rev-vdW-DF2 gives the surface reaction CH₂CHC(O)CHC* + O* ⟶ CHCHC(O)CHC* + OH* on the Ru(0001) slab a C-H bond length in the transition state (breaking bond) of 1.57 Å, a hydrogen-oxygen distance in the activated complex (bond being formed) of 1.26 Å, an imaginary frequency of the transition state (magnitude, rigid slab) of 1508 1/cm, a q_ads(TS), net Bader charge of -1.90 e and a ZPVE correction to the forward barrier height of -0.17 eV. rev-vdW-DF2 predicts that the bond scission of adsorbed HCHO that gives HCO* and H* on rhodium (211) has a C-H bond length in the transition state (breaking bond) of 1.52 Å, an imaginary frequency of the transition state (magnitude, rigid slab) of 631 1/cm, a q_ads(TS), net Bader charge of -0.26 e and a ZPVE correction to the forward barrier height of -0.11 eV.